Computed values

the gas-phase reaction LaCp2(NHtBu) → LaCp2 + NHtBu; PBE0-D3(BJ) (remark: not checked against measurements); entropy change of the reaction at 298 K and 1 bar: 196 J/(mol K)
metal-ferroelectric-metal stack of (001)-oriented P4mm PbZr₀.₅Ti₀.₅O₃ and V(001) electrodes at zero bias, 16 cation planes thick, ending in (Zr,Ti)O2 below and PbO above, ordered alloy, bcc V strained to fit the film, single domain, polarized away from the top interface; PBEsol on r2SCAN+rVV10 geometries (remark: not checked against measurements; the electrode is strained by up to 5.3%; an interface reacted; carriers spilled into the film in r2SCAN+rVV10, so barriers and fields reflect a pinned band edge, not the interface); internal electric field along the film normal (positive along the polarization): -4.3 MV/cm
oxidation of the Si–H bond in the silicon cluster model Si(SiH₃)₃–H by aqueous H₂O₂, 1 M etchant, +2 explicit H2O, multi-step oxidation; PBE0-D3(BJ)/SMD//B3LYP-D4 (remark: this method missed its lab check); complexation free energy at 25 °C (reactant complex minus separated reactants): 26.0 kJ/mol; Gibbs free energy of the first transition state (Si-O bond formation) relative to the separated reactants at 25 °C: 127.0 kJ/mol; relative Gibbs energy of the intermediate adduct (25 °C, separated reactants taken as zero): 117.1 kJ/mol; TS2 free energy at 25 °C referenced to infinitely separated reactants (H-O bond making, Si-H and O-O bond breaking): 130.5 kJ/mol; Gibbs free energy of the product complex relative to the separated reactants at 25 °C: -380.2 kJ/mol
Mg1 Se8 Zn7 (space group F4̄3m), Na replacing Zn, ordered alloy, site 24g, 4 × Se at ⟨d⟩ = 2.46 Å, μ_i = μ_i(elemental) for every species; r2SCAN with HSE06 band edges (remark: not checked against measurements); ΔH_f (E_F = E_VBM + E_g/2): 0.32 eV; favoured charge state with the Fermi energy at the middle of the band gap: -1 e
HZO (space group Pc), Sr replacing Hf, M_tot = 1 μ_B at q = -1, M_tot = 0 μ_B at q = -2; r2SCAN meta-GGA (remark: one charge is never the lowest (negative U); from an extrapolated curve; such values missed their lab check); energy released on relaxing charge state -1 from the equilibrium geometry of charge state -2 to its own: 0.93 eV; S (q = -1, from the q = -2 geometry): 27
bare rutile GeO2(110), ordered monolayer of the phosphonic acid C6H7O3P (R-PO(OH)2 → RPO3H* + H*, R = phenyl, H* on a surface anion), 2.8 molecules per nm², 1 per cell; BEEF-vdW on rev-vdW-DF2 geometries (remark: this kind of calculation missed its lab check; sensitive to the slab's thickness; such changes were mostly too negative); work function shift relative to the uncoated surface, from the vacuum potential step in the absence of band bending: -2.53 eV
hydroxylated (001) face of anatase-phase TiO₂ bearing 4.7 terminal OH groups per square nanometer, In atom (bonded to 3 C, and to O of the surface) of intact adsorbed InMe3, surface coverage 0.78 nm⁻²; PBEsol ΔSCF on r2SCAN+rVV10 geometries (remark: not checked against measurements; the real surface's full reconstruction is left out); BE(In 3d5/2) − BE(In 3d5/2, In bonded to 3 C in gaseous InMe3): -1.42 eV
reaction Ru(Me-amd)2(CO)2* + O* → Ru(CH3NC(CH3)NCH2)(Me-amd)(CO)2* + OH* on Ru(0001) precovered with 5.0 O per nm², 1.59 nm² cell, Me-amd: N,N'-dimethylacetamidinate; harmonic transition-state theory on rev-vdW-DF2 (remark: this method missed its lab check on clean surfaces' barriers; may be too fast, as any rise to the separated fragments isn't counted); log10 k_fwd (s⁻¹ per site, unit coverages) at 200 °C: -1.3; log10 k_fwd (s⁻¹ per site, unit coverages) at 300 °C: 1.1; log10 k_fwd (s⁻¹ per site, unit coverages) at 400 °C: 2.8
reaction Ni(tmeda)(C2H4)Cl* → Ni(tmeda)Cl* + C2H4* on Al-terminated Ni2Al3(10-11), tmeda: tetramethylethylenediamine; rev-vdW-DF2 (remark: this method missed its lab check; the saddle has no imaginary mode on a rigid slab); activation barrier relative to the adsorbed reactant: 0.01 eV
amorphous SiO2 with 4.1 OH per nm², band of the Si-O stretch of OH bonded to Si (mixed with the bend of OH bonded to Si; motion of the slab's own bonds; the lower in wavenumber of 2 such; one mode per cell) at the reacting site before the step O-H* + (O)2MoCl3* → (O)3MoCl2* + HCl (earlier: MoCl5 binds at O-H and loses Cl as HCl, then the grafted group loses Cl as HCl to another O-H), 1.5 nm² cell; rev-vdW-DF2 (remark: one small patch, and a learned potential made the glass); average bond length for the stretching mode: 1.646 angstrom
clean (101̄0)-oriented AlN surface, C atom (bonded to H and 2 C, and to Al of the surface; C-C 1.41 to 1.48 Å, C-surface Al 2.31 Å) of adsorbed Pt(MeCp)Me3 (with a ligand detached from its metal), surface coverage 1.08 nm⁻²; r2SCAN on r2SCAN+rVV10 geometries (remark: partly dissociated, with a bond stretched by over 18%); C Bader charge (ground state): -0.44 e; final-state Bader charge of C, including the core-hole charge: -1.36 e; increase in the adsorbate's Bader electron population with the core hole (an overestimate of the charge transfer): 0.21
reaction MoCp2* → Mo(Cp)* + (Cp)* on Mo/Si-terminated tetragonal MoSi2(110); RPBE//rev-vdW-DF2 (remark: this method puts whole depositions too far uphill); reaction energy at infinite separation of the adsorbed species: 0.07 eV
180° domain wall on (010) in ferroelectric orthorhombic Pca2_1 HfO₂ with H substituted for O at the wall, tetragonal order retained and polar layers in registry across the DW, defect charge +1, site (0.25, 0.25, 0.25) of the nonpolar reference cell, O site coordination 4, 1 defect/53 Å² of DW, DW propagation by intra-tetrahedral O displacement; LDA on r2SCAN+rVV10 geometries (remark: not checked against measurements; uncorrected for its images' field, which can attract the wall; may be far too low, as this method favours a form midway through the step); barrier to the wall stepping through the defect in the more favorable direction: 0.066 eV; energy barrier for the DW to step through the point defect, hard direction of motion: 0.428 eV
F⁻-induced Si-N bond rupture with NH₄⁺ present in the Si(CH₃)(NH₂)₂-NHSiH₃ cluster model of SiCN in aqueous media, associative mechanism, 3 additional explicit waters, preformed etchant complex at 1 mol/L; ωB97M-V/SMD//B3LYP-D4 (remark: this method missed its lab check); complexation free energy at 25 °C (reactant complex minus separated reactants): 18.0 kJ/mol; Gibbs free energy of the first transition state (Si-F bond formation) relative to the separated reactants at 25 °C: 38.4 kJ/mol; relative free energy ΔG of the adduct IM1 at 25 °C (separated reactants taken as zero): -9.2 kJ/mol; ΔG(IM2) relative to isolated reactants (adduct, T = 25 °C): 54.1 kJ/mol; Gibbs free energy change at 25 °C from the isolated reactants to the third transition state (transfer of hydrogen): 55.8 kJ/mol; Gibbs energy of the third reaction intermediate (adduct) minus the summed Gibbs energies of the individual reactants at 25 °C: 26.1 kJ/mol
amorphous In-Ga-Zn-O (In:Ga:Zn = 5:1:6), O atom (bonded to 2 In and 1 Zn at 1.94 to 2.15 Å), melt-quench model no. 7, without defects; HSE06 on r2SCAN geometries (remark: such values missed their lab check; a learned potential made the glass); nuclear quadrupole coupling constant C_Q of ¹⁷O: 4.80 MHz
hexagonal lanthana, Sc replacing La, charge -1, spin 1/2, about Cs symmetry, nucleus: La with 7 O at 2.36 to 2.84 Å, 5.34 Å from the atom with the most spin; PBEsol on HSE06 geometries (remark: the cell is far too small for this state); spin-up minus spin-down electron count in the atom's Voronoi cell: 0.062 electrons
one He atom on free-standing monolayer h-BN with a divacancy, at the transition state for passing through; r2SCAN+rVV10; perpendicular distance to the sheet mid-plane: 0.00 angstrom; off-center distance from the middle of the defect, parallel to the surface: 0.58 angstrom; AIM atomic charge q(He): -0.02 e; closest He···N contact distance between guest and sheet: 1.92 angstrom; closest He···B contact distance between guest and sheet: 2.32 angstrom; widening of the pore, nearest-N in-plane shift away from the guest, averaged: 0.43 angstrom
Si-rich hydrogenated amorphous silicon nitride (a-SiN:H, 13 at.% H, Si₅₂N₅₆H₁₆ supercell), reaction Si-N + HCl → Si-Cl + H-N of one molecule with one Si-N bond, at one 1.75 Å bond picked as typical, with the attacked Si bonded to 1 H and 3 N, and the leaving N to 3 Si at angles of 108° and 133° to the bond, before the molecule comes; r2SCAN+rVV10 (remark: the glass is a bond-switching model); Bader effective charge of the Si being attacked: 2.99 e; Bader charge on the leaving N atom: -2.30 e
decomposition of adsorbed Ta(CH₃)₂(NH)Cl₂ to adsorbed Ta(CH₃)₂NCl₂ and adsorbed H on the nitrogen-terminated (101̄1) face of ε-TaN; harmonic transition-state theory on optB88-vdW//rev-vdW-DF2 (remark: the same calculation in rev-vdW-DF2 missed its lab check on barriers; the barrier may be far too high, as the path may not begin at the reactant's lowest pose); log10(k_f/s⁻¹) at 200 °C: 6.0; log10(k_f/s⁻¹) at 300 °C: 7.5; log10(k_f/s⁻¹) at 400 °C: 8.5
gaseous SiF2(CH3)2; ωB97X-D3(BJ); dipole moment: 2.43 D
Cl on O's site in amorphous InGaZnO4 of low density (4.75 g/cm³), at an O site originally bonded to Zn at 1.95 Å, Zn at 2.00 Å, Zn at 2.05 Å, In at 2.06 Å; HISS (remark: a learned potential made the glass; not checked against measurements; one site in one model; one of its charges may have a lower form; includes a lasting rearrangement of the glass); (+/-) level's depth below the conduction band minimum: -0.03 eV
zinc-blende boron phosphide (space group F4̄3m), Er replacing B; DD-RSH-CAM; distance between Er and its nearest neighbor P in the +1 charge state: 2.43 angstrom; Er dopant offset from the lattice site at q = +1: 0.82 angstrom; distance between Er and its nearest neighbor P in the 0 charge state: 2.47 angstrom; Er dopant offset from the lattice site at q = 0: 0.82 angstrom
gallium(III) phosphide, Ga-on-P antisite, charge 0, spin 1, about C3v symmetry, nucleus: P with 4 Ga at 2.36 Å, 7.72 Å from the atom with the most spin, mean of 6 alike; r2SCAN on HSE06 geometries (remark: the ground state is unsure); spin-up minus spin-down electron count in the atom's Voronoi cell: 0.019 electrons
cubic yttria, N replacing O neighboring Si replacing Y, charge +1, C1 symmetry, atom: the defect's N, with 1 Si, 3 Y and 8 O as neighbours; r2SCAN meta-GGA; largest principal self-force constant with all other atoms frozen: 20.3 eV/Å²; self-force constant along the middle principal axis with the rest of the lattice frozen: 5.85 eV/Å²; self-force constant along the softest principal axis with the rest of the lattice frozen: 4.81 eV/Å²
amorphous In-Zn oxide (In:Zn = 1:1), O atom (bonded to 2 In and 2 Zn; 3.44 Å from the defect) at interstitial H (charge +1; as a hydroxyl; nearest metals Zn at 2.5 Å, Zn at 2.5 Å, Zn at 2.5 Å, In at 2.7 Å and In at 2.8 Å); r2SCAN meta-GGA (remark: such values missed their lab check; a learned potential made the glass; includes a lasting rearrangement of the glass); nuclear quadrupole coupling constant C_Q of ¹⁷O: 2.05 MHz; η (EFG): 0.16
La impurity at the Σ9 (114)[11̄0] symmetric tilt grain boundary in body-centered cubic Mo, area per solute atom of 0.84 nm²; r2SCAN meta-GGA (remark: only its sign was checked against measurements); change in ideal work of separation per segregant atom, Rice-Wang thermodynamic model, segregant at its most favourable site on either fracture surface (negative if embrittling): -2.11 eV; areal change in separation energy caused by the solute, for the most favorable site on either fracture surface: -0.40 J/m^2
polar orthorhombic (Pca21) Hf₀.₅Zr₀.₅O₂ with Sc on 12.5% of the cation sites and W on 6.25% of the cation sites, fully relaxed, single Hf₁₃Zr₁₃Sc₄W₂O₆₄ SQS; HSE06 hybrid DFT; mean static dielectric constant at fixed strain: 24.4; low-frequency dielectric constant along [100], the long axis, at constant strain: 20.0; static relative permittivity ε_r along the b axis at constant strain: 26.9; polar-axis (c) static dielectric constant, strain-clamped: 26.2
rhombohedral LAO, Er replacing Al, each chemical potential set to the energy per atom of the pure element; rev-vdW-DF2 with HSE06 band edges (remark: the guest's 4f shell is frozen; not checked against measurements); ΔH_f (E_F = E_VBM + E_g/2): 1.94 eV; favoured charge state with the Fermi energy at the middle of the band gap: 0.00 e
Ru(chd)(CO)3 adsorbed on Al-terminated RuAl(100) precovered with 22.3 Ru per nm², 1.61 nm² cell, chd: 1,3-cyclohexadiene; r2SCAN+rVV10//rev-vdW-DF2 (remark: the same calculation in rev-vdW-DF2 missed its lab check on clean surfaces; the surface itself rearranges; may include the slab's own magnetism; the layer rearranges into a higher form than its reference, and a lower one may exist; an adsorbate's ring lies on the surface, and has nearly left its metal; it may split as it lands; the search may have missed a lower arrangement of the layer; it binds differently on the clean surface); adsorption energy penalty vs. the clean surface (positive = weaker binding): -4.26 eV
a single In adatom at a close-packed step of W(110); DFT (PBEsol) (remark: the same calculation in r2SCAN+rVV10 missed its lab check on barriers); diffusion barrier for hops on the terrace above the step: 0.265 eV; diffusion barrier for hopping along the lower step edge: 0.277 eV; step-descent barrier by hopping, from the upper step edge: 0.510 eV; ESB for a descending hop (descent transition state relative to terrace transition state): 0.303 eV
gaseous MoCl4(NCMe)2, name: bis(acetonitrile)tetrachloromolybdenum; r2SCAN-D4//ωB97X-D3(BJ) (remark: not checked against measurements; the ion may have a lower form); EA_ad: 2.36 eV
reaction NiCp(NO)* → Ni(NO)* + (Cp)* on Si-terminated NiSi2(111) precovered with 2.6 N(CH3)2 per nm², lateral cell area: 1.15 nm²; harmonic transition-state theory on RPBE//rev-vdW-DF2 (remark: may be too fast, as any rise to the separated fragments isn't counted); log10 of the reactive sticking probability at 300 °C, assuming no blocking by the layer: -14.8